Simulation summary

| Compound | Space group | System | Theory | Result |
|---|---|---|---|---|
| CdZnSb2 | P2_12_12_1, orthorhombic | - | r2SCAN+rVV10 | r2SCAN-BTE phonon thermal conductivity at 300 K, maximised over all directions 1.21 W m-1 K-1; ΔκL/κL from natural to isotopically pure composition (r2SCAN+vdW, 300 K) 0.22 % |
| Cs2AgNbSe4 | Fddd | - | r²SCAN | r2SCAN-BTE phonon thermal conductivity at 300 K, maximised over all directions 0.55 W m-1 K-1 |
| Cu2MgSnTe4 | I-42m, tetragonal | - | r²SCAN | r2SCAN-BTE phonon thermal conductivity at 300 K, maximised over all directions 6.37 W m-1 K-1 |
| calcium sulfite (CaSO3) | Pnma, orthorhombic | - | r²SCAN | r2SCAN-BTE phonon thermal conductivity at 300 K, maximised over all directions 3.26 W m-1 K-1 |
| Cd3BeTe4 | I-42m | temperature: 300 | r²SCAN | r2SCAN-BTE phonon thermal conductivity at 300 K, maximised over all directions 4.61 W m-1 K-1; Tr(κL)/3 of the isotopically pure material at 300 K (BTE, r2SCAN functional) 4.45 W m-1 K-1; four-phonon scattering fraction for heat-carrying modes at 300 K from the Boltzmann transport equation with r2SCAN 19.6 %; phonon mean free path at 50% cumulative lattice thermal conductivity at 300 K (BTE, r2SCAN) 106.0 nm; lattice thermal conductivity along the a axis at 300 K from the Boltzmann transport equation with r2SCAN 4.61 W m-1 K-1; b-axis κl at T = 300 K obtained by solving the BTE with the r²SCAN functional 4.61 W m-1 K-1 |
| β-lithium gallate | - | - | r²SCAN | r2SCAN-BTE phonon thermal conductivity at 300 K, maximised over all directions 23.31 W m-1 K-1; increase in κL from natural abundance to isotopically pure at 300 K in r2SCAN 2.04 % |
| YSc3S6 | P2_1/m, monoclinic | - | r2SCAN+rVV10 | r2SCAN-BTE phonon thermal conductivity at 300 K, maximised over all directions 5.49 W m-1 K-1 |
| SrZn2O3 | Immm | - | r²SCAN | r2SCAN-BTE phonon thermal conductivity at 300 K, maximised over all directions 4.96 W m-1 K-1 |
| Cd2Sn2As3P | C2 | - | r2SCAN+rVV10 | r2SCAN-BTE phonon thermal conductivity at 300 K, maximised over all directions 8.65 W m-1 K-1 |
| beta-sodium aluminate | - | - | r2SCAN+rVV10 | r2SCAN-BTE phonon thermal conductivity at 300 K, maximised over all directions 11.38 W m-1 K-1; ΔκL/κL from natural to isotopically pure composition (r2SCAN+vdW, 300 K) 0.16 % |
| CdGeAsP | I2_12_12_1, orthorhombic | - | r2SCAN+rVV10 | r2SCAN-BTE phonon thermal conductivity at 300 K, maximised over all directions 8.73 W m-1 K-1 |
| Mg2ZnS3 | Cc, monoclinic | - | r2SCAN+rVV10 | r2SCAN-BTE phonon thermal conductivity at 300 K, maximised over all directions 13.83 W m-1 K-1 |